[r2SCAN+rVV10] CsRbLi4As2 in Pmm2: ΔE(VB1–VB2) = 0.22 eV
[r2SCAN+rVV10 shifted to the HSE06 gap] Tl2ZrS3 in P21/m: calculated absorption onset energy minus bandgap = 0.44 eV, E_onset (direct absorption, α = 10/μm) = 2.68 eV, direct-transition absorption coefficient α(589 nm) = 3.7 per μm, limiting efficiency of a 0.5-micrometre-thick solar cell based on the direct absorption spectrum = 20.0 %
[r²SCAN] ZrPd5 in Cmmm: average partial charge on zirconium by Bader partitioning = 1.84 e, average partial charge on palladium by Bader partitioning = -0.37 e
[r²SCAN] PbPa2O6 (lead protactinium oxide) in No. 164: main component V_zz of the EFG tensor at Pb = 9.37 ×10²¹ V/m², Pb-site field-gradient asymmetry parameter = 0.00, main component V_zz of the EFG tensor at Pa = -10.5 ×10²¹ V/m², Pa-site field-gradient asymmetry parameter = 0.00
[r²SCAN] Pd8PtBi2 intermetallic in No. 71: average interband dielectric loss factor ε″ over the 800–2500 nm band = 59
[r²SCAN] CoRuP2 (cobalt ruthenium phosphide) in No. 11: elastic tensor component C11 = 424 GPa, elastic tensor component C12 = 114 GPa, elastic tensor component C13 = 126 GPa, elastic tensor component C22 = 312 GPa, elastic tensor component C23 = 156 GPa, elastic tensor component C33 = 360 GPa
[r²SCAN] KAuS5 (potassium gold sulfide) in No. 72: m_h* along b = 2.2 m0, hole effective mass along c = 3.2 m0, m_h* along a = 3.3 m0
[r2SCAN+U] Cs2Mg3NpF12 (cesium magnesium neptunium fluoride) in No. 166: ΔE_f = -3.69 eV per atom
[r²SCAN] Ba6Mg5Ag intermetallic in No. 65: elastic tensor component C11 = 35.1 GPa, elastic tensor component C12 = 4.0 GPa, elastic tensor component C13 = 13.0 GPa, elastic tensor component C22 = 35.5 GPa, elastic tensor component C23 = 13.6 GPa, elastic tensor component C33 = 25.7 GPa
[r²SCAN] La8RhIrPt2 intermetallic in No. 10: compression modulus = 26 GPa
[r2SCAN+rVV10 shifted to the HSE06 gap] SrTcCl6 (strontium technetium chloride) in No. 148: refractive index extrapolated to infinite wavelength = 1.97, high-frequency dielectric constant ε_∞ = 3.87, index of refraction n for 589 nm light = 2.05, long-wavelength refractive-index anisotropy = 0.004, Δn at 589 nm = 0.007, ν_d = 14
[r2SCAN + spin-orbit coupling] TiFe4Al in F-43m: Ti orbital moment for magnetization along the a axis = -0.020 μ_B, Fe orbital moment for magnetization along the a axis = 0.036 μ_B, Al orbital moment for magnetization along the a axis = 0.002 μ_B
[r²SCAN] Nd2CuScS5 (neodymium copper scandium sulfide) in No. 36: neodymium 5d occupation number per atom = 1.8, copper 3d occupation number per atom = 9.7, VBM-referenced center of mass of the occupied Cu 3d partial DOS = -2.15 eV, scandium 3d occupation number per atom = 1.7, sulfur 3p occupation number per atom = 4.8, VBM-referenced center of mass of the occupied S 3p partial DOS = -3.45 eV
[r²SCAN] TiFeCo2Ir2Ga2 in No. 115: L* = 79, CIE 1976 a* coordinate = -1, CIELAB yellow-blue coordinate b* = -1, C* = 2
[r²SCAN] Gd3FeAlS7 (gadolinium iron aluminum sulfide) in No. 173: density = 5.16 g/cm^3
[r2SCAN+rVV10] spinel MgIn2Se4: Se-site field-gradient asymmetry parameter = 0.00